First-principles data

amorphous multicomponent oxide with In, Ga and Zn cations in a mole ratio of 1:3:6, Zn atom (bonded to 4 O; 3.16 Å from the defect) at an O vacancy (charge +2; the missing O was bonded to 1 In and 3 Zn; nearest metals Zn at 2.2 Å, In at 2.4 Å, Zn at 2.8 Å, Ga at 3.0 Å and Zn at 3.0 Å) | HSE06 on r2SCAN geometries (remark: such values missed their lab check; a learned potential made the glass) | nuclear quadrupole coupling constant C_Q of ⁶⁷Zn 24.8 MHz
Ge(100)-(2×1):H with one H per dimer atom, reaction Ge-H* + SiH3Cl → Ge-SiH3* + HCl, 1.28 nm² slab cell, gas phase at 10 Pa | transition-state theory on optB88-vdW//r2SCAN+rVV10 (remark: r2SCAN+rVV10 missed its lab check on sticking probabilities; with estimated vibrations) | log10(net TOF / s⁻¹) at 150 °C, without competing reactions -13.2 | log10(net TOF / s⁻¹) at 250 °C, without competing reactions -10.3 | log10(net TOF / s⁻¹) at 350 °C, without competing reactions -8.3 | log10(net TOF / s⁻¹) at 450 °C, without competing reactions -6.9
reaction Ti(N(CH3)2)4* → Ti(N(CH3)2)3* + N(CH3)2* on Si-terminated C54-TiSi2(111) precovered with 8.8 Si per nm², lateral cell area: 1.82 nm² | RPBE//rev-vdW-DF2 (remark: the surface itself rearranges; the barrier may be far too high, as the path may not begin at the reactant's lowest pose; the search may have missed a lower arrangement of the layer; DFT didn't follow the whole path) | reverse activation energy relative to the separately adsorbed products 0.80 eV
dissociative electron ionisation of an isolated GeCl₂I₂ molecule into GeCl₂I⁺, atomic iodine and 2 outgoing electrons | PBE0-D3(BJ)//ωB97X-D3(BJ) (remark: not checked against measurements) | minimum energy thermochemically required for the reaction at 0 K 10.60 eV
non-crystalline Al₂O₃ with 7.2 surface OH groups per square nanometer, dimethylbis(methylcyclopentadienyl)hafnium adsorbed, slab cell with a surface area of 2.22 nm² | transition-state theory on HSE06-D3(BJ)//r2SCAN+rVV10 (remark: not checked against measurements; includes a surface proton's move; one patch of a glass that a learned potential made; the slab has a lower form) | Arrhenius activation energy for molecular desorption (250 °C) 1.11 eV | log10 k_des (k_des in s⁻¹) for desorption of the intact molecule at 150 °C 4.8 | log10 k_des (k_des in s⁻¹) for desorption of the intact molecule at 250 °C 7.3 | log10 k_des (k_des in s⁻¹) for desorption of the intact molecule at 350 °C 9.0 | log10 k_des (k_des in s⁻¹) for desorption of the intact molecule at 450 °C 10.2
the gas-phase reaction Ge(iPr)Cl3 → GeHCl3 + propene | ωB97M(2)//PBE0-D3(BJ) (remark: not checked against measurements) | one-step enthalpy of the transition state relative to the reactants at 298 K 367.6 kJ mol⁻¹
gaseous Co(acac)2, name: bis(acetylacetonato)cobalt | r2SCAN-D4//ωB97X-D3(BJ) (remark: not checked against measurements) | ionization energy without geometry relaxation 7.51 eV | first adiabatic ionization energy 6.88 eV
HfZrO4 (Pc), Y on Hf's site, net spin 2 μB at charge +1 and 1 μB at charge 0, in a metastable form at charge 0 | HISS (remark: the same atoms are lower as another defect; such values missed their lab check) | vertical luminescence energy for conduction-band electron capture, initial defect charge +1 4.11 eV
a shorted capacitor of polar (Pca21) Hf0.5Zr0.5O2 (001) between Mo(110) electrodes, 8 cation planes thick, ordered alloy, bcc Mo strained to fit the film, abrupt single-domain model, polarization counted from cubic fluorite | HSE06 band edges on the r2SCAN+rVV10 line-up (remark: this method missed its lab check) | electron SBH at the interface on the tail side of the polarization vector 2.05 eV | conduction-band offset from the electrode Fermi level (P toward the interface) 1.83 eV | Φ_p (P pointing away from the interface) 3.72 eV | hole Schottky barrier height with polarization pointing toward the interface 3.93 eV
dissociative electron ionisation of an isolated LaCl₃(PH₃) molecule into LaCl₂(PH₃)⁺, atomic chlorine and 2 outgoing electrons | B2GP-PLYP-D3(BJ)//ωB97X-D3(BJ) (remark: not checked against measurements) | minimum energy thermochemically required for the reaction at 0 K 10.80 eV
amorphous InGaZnO4 of low density (5.53 g/cm³), O atom (bonded to 2 In, 1 Ga and 1 Zn; 3.82 Å from the defect) at interstitial H (charge -1; as H on metal; nearest metals Ga at 1.6 Å, In at 2.5 Å, In at 2.5 Å, Zn at 2.6 Å and Ga at 2.6 Å) | r²SCAN (remark: such values missed their lab check; a learned potential made the glass; usually not the lowest form at this charge) | ¹⁷O NMR quadrupolar coupling parameter C_Q -2.69 MHz | quadrupolar asymmetry parameter η_Q 0.33
180° domain wall parallel to (21-30) in BN (wurtzite, P6_3mc), at +4% biaxial strain transverse to the polar axis, IDB* domain wall, kink-to-kink distance 2½ cells, step carried by the kinks already present | HSE06 on r2SCAN+rVV10 geometries (remark: not checked against measurements; small changes of the gap are unreliable) | calculated energy gap (of a single domain, on the supercell's k-mesh) 6.8 eV | calculated energy gap (with the walls, on the supercell's k-mesh) 6.8 eV | valence band maximum relative to that of a single domain -0.01 eV | CBM shift with respect to the single domain 0.01 eV